Calculated properties

4H-SiC [No. 186], substitutional Fe impurity at the Si site, 4H polytype, charge 0, spin 2, on the hexagonal site of Si, about Cs symmetry, nucleus: Si with 4 C at 1.86 to 1.89 Å, 3.09 Å from the atom with the most spin, the higher in isotropic coupling's size of 2 such / r²SCAN on HSE06 geometries / net spin on the atom (in its Voronoi cell) 0.023 electrons
rutile TiO2 [No. 136], substitutional Fe impurity at the Ti site, charge +2, spin 2, about Cs symmetry, nucleus: Fe with 6 O at 1.76 to 1.91 Å, part of the defect and with the most spin / r²SCAN on HSE06 geometries / net spin on the atom (in its Voronoi cell) 2.332 electrons
m-HfO2, H at an interstitial site next to a substitutional Ti impurity at the Hf site, charge 0, spin 1/2, about C1 symmetry, nucleus: Ti with 7 O at 2.08 to 2.20 Å and 1 H at 2.20 Å, part of the defect and with the most spin / PBEsol on HSE06 geometries / net spin on the atom (in its Voronoi cell) 0.822 electrons
Si, C at an interstitial site next to a substitutional Ge atom, charge +1, spin 1/2, about Cs symmetry, nucleus: Si with 1 C at 1.77 Å and 2 Si at 2.29 Å, 1.77 Å from the atom with the most spin / DD-PBE0 on HSE06 geometries (remark: sensitive to the k-mesh) / net spin on the atom (in its Voronoi cell) 0.012 electrons
β-Ga2O3 [C2/m], Si on Ga's site next to a vacancy of Ga, charge -1, spin 1/2, on the Ga site with 4 O at a mean 1.84 Å and the Ga site with 4 O at a mean 1.84 Å, about Cs symmetry, nucleus: Si with 6 O at 1.74 to 1.86 Å, part of the defect, 3.82 Å from the atom with the most spin / DD-PBE0 on HSE06 geometries (remark: this charge is never the stable one) / net spin on the atom (in its Voronoi cell) 0.000 electrons
α-quartz SiO2 [P3221], interstitial Pt, charge -1, spin 1/2, about C1 symmetry, nucleus: Pt with 1 Si at 2.20 Å and 2 O at 2.34 to 2.35 Å, part of the defect and with the most spin / PBEsol on HSE06 geometries (remark: this charge is never the stable one) / net spin on the atom (in its Voronoi cell) 0.514 electrons
HfZrO4 [Pc], F on O's site next to a vacancy of O, polar orthorhombic phase, Hf and Zr in alternate (001) planes, charge 0, spin 1/2, on the O site with 2 Hf and 1 Zr at a mean 2.11 Å and the O site with 2 Hf and 2 Zr at a mean 2.19 Å, about C1 symmetry, nucleus: Zr with 6 O at 2.07 to 2.25 Å, with the most spin / PBEsol on HSE06 geometries / net spin on the atom (in its Voronoi cell) 0.200 electrons
zinc-blende Si0.5Ge0.5, Si-site vacancy next to a substitutional B impurity at the Si site, an ordered alloy, charge -1, spin 1, about Cs symmetry, nucleus: Ge with 3 Si at 2.42 Å, with the most spin / r²SCAN on HSE06 geometries / net spin on the atom (in its Voronoi cell) 0.311 electrons
diamond-cubic Ge [Fd-3m], vacancy of Ge next to interstitial O, at the measured lattice, charge -1, spin 1/2, about Cs symmetry, nucleus: Ge with 4 Ge at 2.45 to 2.49 Å, 7.51 Å from the atom with the most spin / HSE06 (remark: probably depends on the cell's size; sensitive to the k-mesh) / net spin on the atom (in its Voronoi cell) 0.027 electrons / net s spin on the atom (in its PAW sphere) 0.005 electrons / net p spin on the atom (in its PAW sphere) 0.009 electrons / net d spin on the atom (in its PAW sphere) 0.001 electrons
sinoite (Si2N2O), substitutional B impurity at the Si site, charge +1, spin 1, about C1 symmetry, nucleus: Si with 1 O at 1.61 Å and 3 N at 1.69 to 1.80 Å, 4.28 Å from the atom with the most spin / r²SCAN on HSE06 geometries / net spin on the atom (in its Voronoi cell) -0.005 electrons
InGaZnO4 [No. 10], F at an interstitial site next to a substitutional F impurity at the O site, Ga and Zn ordered in rows, charge +1, spin 1/2, on the O site with 2 Ga and 2 Zn at a mean 1.99 Å, about C1 symmetry, nucleus: F with 1 Ga at 1.83 Å, part of the defect, 4.05 Å from the atom with the most spin / r²SCAN on HSE06 geometries / net spin on the atom (in its Voronoi cell) 0.001 electrons
rutile SnO2 [P42/mnm], vacancy of Sn next to interstitial H, charge -2, spin 1/2, about C1 symmetry, nucleus: Sn with 6 O at 2.06 to 2.08 Å, 3.58 Å from the atom with the most spin / DD-PBE0 on HSE06 geometries / net spin on the atom (in its Voronoi cell) -0.001 electrons
zinc-blende GaP [F-43m], interstitial H, charge 0, spin 1/2, about C3v symmetry, nucleus: P with 4 Ga at 2.36 Å, 5.96 Å from the atom with the most spin, mean of 3 alike / HSE06 (remark: this charge is never the stable one) / net spin on the atom (in its Voronoi cell) 0.011 electrons / net s spin on the atom (in its PAW sphere) 0.001 electrons / net p spin on the atom (in its PAW sphere) 0.005 electrons
β-Si3N4 [P63/m], B on Si's site next to B on Si's site, charge -1, spin 1/2, about Cs symmetry, nucleus: Si with 4 N at 1.73 to 1.81 Å, 1.81 Å from the atom with the most spin / DD-PBE0 on HSE06 geometries / net spin on the atom (in its Voronoi cell) 0.005 electrons
zircon-type ZrSiO4, O-site vacancy, charge -1, spin 1/2, about Cs symmetry, nucleus: Si with 3 O at 1.68 to 1.69 Å, 3.25 Å from the atom with the most spin / PBEsol on HSE06 geometries / net spin on the atom (in its Voronoi cell) 0.044 electrons